Calculated properties

YScGa<sub>2</sub>N<sub>4</sub> (I-4) by PBEsol+SOC → theoretical energy band gap 2.4 eV
SiGe<sub>3</sub>N<sub>4</sub>O<sub>2</sub> (P1), uniaxial ε_[010] = +1.6%, ε<sub>⊥</sub> = 0 by PBE0@PBE → theoretical energy band gap 5.2 eV
In<sub>2</sub>SeS (R3m), (0001) biaxial strain, ε = +0.75% by PBE+D3(BJ) → theoretical energy band gap 0.3 eV
HfZrO<sub>4</sub> (P-4m2), uniaxially strained by +2% along [110] by GW (G0W0 from PBE) → theoretical energy band gap 5.7 eV
Hf<sub>3</sub>SiO<sub>8</sub> (R-3) by HSE06@PBE → theoretical energy band gap 5.0 eV
CdHfBi<sub>2</sub> (R-3m), using the CdTiBi<sub>2</sub> cell parameters by LDA → theoretical energy band gap 0.0 eV
zinc-blende SiGe (F-43m) by HSE → theoretical energy band gap 1.1 eV; vs experimental value: Si0.5Ge0.5 (alloy, amorphous): optical gap = 1.45 eV (film, hydrogenated a-Si,Ge:H, about 50 at.% Ge, glow discharge, Tauc plot)
InGa<sub>2</sub>N<sub>3</sub> (I-4m2), (001) biaxial strain, ε = -2% by GGA-PBE → theoretical energy band gap 0.8 eV